Calculated properties

r²SCAN gives TiHgO3 [R-3c, no. 167] a mercury 5d occupation number per atom of 9.9, a centre of gravity of the occupied Hg 5d states with respect to the top of the valence band of -5.05 eV, a titanium 3d occupation number per atom of 1.9, a centre of gravity of the occupied Ti 3d states with respect to the top of the valence band of -3.46 eV, an oxygen 2p occupation number per atom of 5.0 and a centre of gravity of the occupied O 2p states with respect to the top of the valence band of -2.54 eV.
r²SCAN gives Pd5Rh2La4 [P2/m, no. 10] a compression modulus of 96 GPa.